WC run on InHf4C2Sb [P-6m2], at 2.5 GPa (remark: doubtful: the average over energy may be far from the value at the Fermi level itself, and can even change the other way) finished: electronic DOS in a window of about ±0.2 eV centered on the Fermi energy = 0.338 states/eV per atom
r2SCAN run on Pt3Ta [Pm-3m], +2% biaxial strain in the (110) plane finished: electronic DOS in a window of about ±0.2 eV centered on the Fermi energy = 1.174 states/eV per atom, mean Fermi speed = 2.608 10⁵ m/s, average of the two in-plane principal stresses (tension taken as positive) = 7.287 GPa
MS-PBEl run on Pt2Mo-type VNi2 [Immm], +1.5% shear strain between [010] and [100] finished: electronic DOS in a window of about ±0.2 eV centered on the Fermi energy = 0.827 states/eV per atom, mean Fermi speed = 3.575 10⁵ m/s
PBEsol run on AuGa2InP4 [P-42m] finished: electronic DOS in a window of about ±0.2 eV centered on the Fermi energy = 0.411 states/eV per atom
r2SCAN run on TaPd2Al [P63/mmc] finished: electronic DOS in a window of about ±0.2 eV centered on the Fermi energy = 0.591 states/eV per atom
optB88-vdW run on TaMo2 [Fd-3m], on the lattice of TaCr2 finished: electronic DOS in a window of about ±0.2 eV centered on the Fermi energy = 1.191 states/eV per atom
TASK run on Rh5Co3 [P4/mmm] finished: electronic DOS in a window of about ±0.2 eV centered on the Fermi energy = 1.021 states/eV per atom, spin polarisation near the Fermi level = -29.42 %, maximum site-projected spin moment = 2.223 μB
PBEsol run on A15 NiV3 finished: electronic DOS in a window of about ±0.2 eV centered on the Fermi energy = 1.505 states/eV per atom